formula, symmetry, system, functional, remark, result
CaMo2O4, #141, -, r²SCAN0, -, magnetic moment 0.00 μB per atom
La2ZnAl3, R-3m, on the lattice of Sc2ZnAl3, SCAN+rVV10, -, density of states within about 0.2 eV of the Fermi level 0.368 states/eV per atom
Sc4N2SbTe, #187, -, DFT-LDA, doubtful: it includes the strain energy of another functional's geometry, formation energy -1.58 eV per atom
BaAl2SiSe6, #1, -, DFT (PBEsol), -, electron effective mass 0.41 electron masses
FrRb2TaO4, #121, -, MS1, -, volume 24.6 Å³ per atom
Y4CuAg3Sn2, Cm, -, SevenNet-0 (machine-learned potential), -, highest zone-centre vibration of the computed cell 169.3 cm⁻¹
BaPbMo2O6, Fm-3m, -, DFT-LDA, -, density of states within about 0.4 eV of the Fermi level 0.370 states/eV per atom; shear modulus (Hill average) 84.06 GPa; Young's modulus (Hill average) 223.6 GPa; highest zone-centre vibration of the computed cell 693.9 cm⁻¹; Poisson's ratio (Hill average) 0.330; longitudinal speed of sound in a polycrystal 6.260 km/s
Cd2YAsO6, #146, -, DFT (PBEsol), -, elastic Debye temperature 474.4 K
HfZrZn, #194, -, PET-OMat-S (machine-learned potential), -, formation energy -0.10 eV per atom
Mg6AlGe, #123, -, DFT (PBEsol), without LO-TO splitting, highest zone-center phonon 275 cm⁻¹
CrMn2Ni, #123, -, MEAM (force field), without LO-TO splitting, highest zone-center phonon 288 cm⁻¹
GeSi5C6, Pmm2, -, HSE06 hybrid DFT, -, calculated band gap 2.16 eV
Sn6S5Se, #164, -, HSE06 hybrid DFT, -, volume 24.9 Å³ per atom
Cu3YAl2O6, C2/m, -, r2SCAN meta-GGA, -, volume 11.5 Å³ per atom
BaCu2Sn2, #12, -, WC, -, formation energy -0.37 eV per atom
B2PSb, #160, "ε_[11-20] = +1%, uniaxial", SevenNet-l3i5+D3(BJ) (machine-learned potential), without LO-TO splitting, highest zone-center phonon 724 cm⁻¹
D019 Fe3Ga, P63/mmc, "+1.6% biaxial strain in the (10-10) plane, other dimensions held", DFT (PBEsol), -, magnetic moment 1.64 μB per atom
HfZrAu2, #99, -, WC, -, volume 19.3 Å³ per atom
Zr3RhCu2Al3, #189, -, HSE12s+SOC, -, calculated band gap 0.00 eV
Sc6Zn2HgAl3, #65, -, SOGGA, -, density of states within about 0.4 eV of the Fermi level 0.651 states/eV per atom; energy of mixing from Sc2ZnAl and Sc2HgAl in the P4/mmm structure 5.866 meV/atom
HfNb2Mo5, #139, -, HSE06 hybrid DFT, -, density of states within about 0.2 eV of the Fermi level 0.622 states/eV per atom
Ni2In, #227, -, SevenNet-l3i5 (machine-learned potential), -, bulk modulus 141 GPa
SiGe5, #44, -, HSE06 hybrid DFT, -, formation energy 0.01 eV per atom
CaV2O6, #12, "biaxially strained by -4.5% in the (001) plane, cell otherwise fixed", r2SCAN meta-GGA, -, calculated band gap 3.32 eV